Calculated properties

Task: estimate the HSE06 result for Ca on Y's site next to Hf on Y's site in cubic Y2O3 in Ia-3 (charge +1, spin 1/2, on the Y site with 6 O at a mean 2.28 Å and the Y site with 6 O at a mean 2.28 Å, about C1 symmetry, nucleus: Y with 6 O at 2.17 to 2.53 Å, 2.53 Å from the atom with the most spin) (remark: the isotropic part lacks core polarization).
Answer: ⁸⁹Y principal hyperfine coupling constant (smallest in magnitude) 4.38 MHz, ⁸⁹Y principal hyperfine coupling constant (intermediate in magnitude) 10.5 MHz and ⁸⁹Y principal hyperfine coupling constant (largest in magnitude) 10.7 MHz